[GGA-PBEsol] Bi3GaO6 in P21/c, N substituting for O (site 2 of 3), 1 in 24 (remark: doubtful: a label or description may not fit the structure that was computed): average distance from the dopant atom to the nearest neighboring atom = 2.244 angstrom
[r2SCAN meta-GGA] triclinic CuSeO4 in P-1, F at the O position (FO) (site 2 of 4), 1 in 24 (remark: doubtful: a label or description may not fit the structure that was computed): average distance from the dopant atom to the nearest neighboring atom = 1.834 angstrom
[r2SCAN meta-GGA] rhombohedral Cs2K2ZnSb2 in R-3m, Te at the Sb position (TeSb), 1 in 8 (remark: doubtful: the k-mesh, or the interpolation on it, may be too coarse): average distance from the dopant atom to the nearest neighboring atom = 2.595 angstrom
[HSE06 hybrid DFT] triclinic InPS2Se2 in P1, Cl at the S position (ClS) (site 1 of 2), 1 in 12 (remark: doubtful: a label or description may not fit the structure that was computed): average distance from the dopant atom to the nearest neighboring atom = 2.390 angstrom
[rVV10] triclinic PtS4F in P-1, Br at the F position (BrF), 1 in 4: average distance from the dopant atom to the nearest neighboring atom = 2.310 angstrom, ΔV/V (per-atom volumes) = 5.210 %
[GGA-PBEsol] rhombohedral CsIF6 in R-3, Cl at the F position (ClF), 1 in 18: average distance from the dopant atom to the nearest neighboring atom = 2.671 angstrom, ΔV/V (per-atom volumes) = 4.311 %
[r2SCAN meta-GGA] cubic Rb2AgCoCl6 in Fm-3m, O at the Cl position (OCl), 1 in 24: average distance from the dopant atom to the nearest neighboring atom = 1.623 angstrom
[HSE06 hybrid DFT] RbScSe2O6 in P63mc, Cl substituting for O (4-fold site), 1 in 24: average distance from the dopant atom to the nearest neighboring atom = 2.659 angstrom, ΔV/V (per-atom volumes) = 4.383 %
[GGA-PBEsol] Rb2PbSnF6 in R3, S substituting for F (next to 1 Sn), 1 in 24: average distance from the dopant atom to the nearest neighboring atom = 2.516 angstrom, ΔV/V (per-atom volumes) = 1.653 %
[r2SCAN meta-GGA] Rb2NbF6 in P-3m1, O substituting for F, 5.56% O: average distance from the dopant atom to the nearest neighboring atom = 1.752 angstrom
[r2SCAN meta-GGA] Rb2NaTiF6 in Fm-3m, S substituting for F, 1 in 24: average distance from the dopant atom to the nearest neighboring atom = 2.179 angstrom, ΔV/V (per-atom volumes) = 4.307 %
[r2SCAN meta-GGA] AgHS in Ama2, Cl substituting for S, 1 in 8: average distance from the dopant atom to the nearest neighboring atom = 1.412 angstrom, ΔV/V (per-atom volumes) = 10.24 %
[r2SCAN meta-GGA] orthorhombic Fr3MnO4 in Imm2, S at the O position (SO) (6-fold site), 1 in 16: average distance from the dopant atom to the nearest neighboring atom = 2.171 angstrom, ΔV/V (per-atom volumes) = 4.708 %
[r2SCAN meta-GGA] monoclinic CsFeI4 in P2_1/c, Se at the I position (SeI) (site 4 of 4), 1 in 16 (remark: not the ground state): average distance from the dopant atom to the nearest neighboring atom = 2.306 angstrom, ΔV/V (per-atom volumes) = 1.500 %
[r2SCAN meta-GGA] trigonal BiCo2F9 in P321, Cl at the F position (ClF) (next to 1 Co), 1 in 27 (remark: not the ground state): average distance from the dopant atom to the nearest neighboring atom = 2.367 angstrom
[r²SCAN+rVV10] tetragonal ReOCl4 in I4, S at the O position (SO), 1 in 5: average distance from the dopant atom to the nearest neighboring atom = 2.051 angstrom, ΔV/V (per-atom volumes) = 6.758 %
[GGA-PBEsol] In2TiF6 in C2/m, Cl substituting for F (site 1 of 2), 1 in 18: average distance from the dopant atom to the nearest neighboring atom = 2.428 angstrom, ΔV/V (per-atom volumes) = 3.280 %
[HSE06 hybrid DFT] InPS3Se in P1, Cl substituting for S (site 2 of 3), 1 in 18 (remark: doubtful: a label or description may not fit the structure that was computed): average distance from the dopant atom to the nearest neighboring atom = 2.381 angstrom
[r²SCAN+rVV10] monoclinic ZrSe3 in P2_1/m, Ni at the Se position (NiSe) (site 2 of 3), 1 in 24 (remark: doubtful: a label or description may not fit the structure that was computed): average distance from the dopant atom to the nearest neighboring atom = 2.334 angstrom
[GGA-PBEsol] triclinic FeSb2Se4 in P-1, Br at the Se position (BrSe) (site 2 of 4), 1 in 16 (remark: not the ground state; doubtful: the cells may differ in a second way, such as a distortion that only some of them made, so their differences needn't come from the stated change): average distance from the dopant atom to the nearest neighboring atom = 2.465 angstrom, ΔV/V (per-atom volumes) = 6.160 %
[r2SCAN meta-GGA] monoclinic Ba2YInSe5 in P2_1, As at the Se position (AsSe) (next to 1 Y), 1 in 20 (remark: doubtful: the cells may differ in a second way, such as a distortion that only some of them made, so their differences needn't come from the stated change): average distance from the dopant atom to the nearest neighboring atom = 2.716 angstrom
[GGA-PBEsol] rhombohedral RbYIn2Cl6 in R3, S at the Cl position (SCl) (site 2 of 2), 1 in 24 (remark: doubtful: a label or description may not fit the structure that was computed): average distance from the dopant atom to the nearest neighboring atom = 2.512 angstrom
[r2SCAN meta-GGA] double perovskite Cs2AgAuCl6 in I4/mmm, I at the Cl position (ICl) (next to 1 Au), 1 in 18 (remark: doubtful: two programs disagree under PBEsol): average distance from the dopant atom to the nearest neighboring atom = 2.620 angstrom
[r2SCAN meta-GGA] cubic Rb2AcOsO6 in Fm-3m, Cl at the O position (ClO), 4.17% Cl: average distance from the dopant atom to the nearest neighboring atom = 2.317 angstrom, ΔV/V (per-atom volumes) = 3.242 %